Calculated properties

| Crystal | Symmetry | Case | Method | Result |
|---|---|---|---|---|
| M'-YTaO4 | P2/c | -0.8% uniaxial strain along [100] | GGA-PBE | longest distance from O to its first shell of neighbours 1.997 Å; mean transverse strain 0.288 % |
| Cl$_{7}$Ga$_{4}$ | R$\bar{3}$m, #166 | - | DFT-LDA | hole mass (harmonic mean over directions) 2.411 m_e |
| BaO$_{2}$SeZr | P4/mmm, #123 | - | SCAN | volume 19.7 Å³ per atom |
| Ge$_{2}$O$_{6}$SnZr | P4/mmm, #123 | - | AM05 | electron effective mass 0.29 electron masses |